First-principles data

## baddeleyite-type HfO<sub>2</sub>, Sn–vacancy defect pair (Sn<sub>Hf</sub>–V<sub>O</sub>), charge -1, spin 1/2, on the O site with 3 Hf at a mean 2.08 Å, about C1 symmetry, nucleus: O with 2 Hf at 2.00 to 2.09 Å and 1 Sn at 2.12 Å, 2.12 Å from the atom with the most spin
r2SCAN on HSE06 geometries results
quadrupolar coupling constant χ of oxygen-17: -2.00 MHz
atomic spin population (Voronoi partitioning): 0.037 electrons

## α-quartz SiO2 [P3221], C on Si's site next to a vacancy of O, charge -1, spin 1/2, about C1 symmetry, nucleus: O with 2 Si at 1.60 to 1.62 Å, 2.81 Å from the atom with the most spin
r2SCAN on HSE06 geometries results
quadrupolar coupling constant χ of oxygen-17: -4.77 MHz
atomic spin population (Voronoi partitioning): 0.021 electrons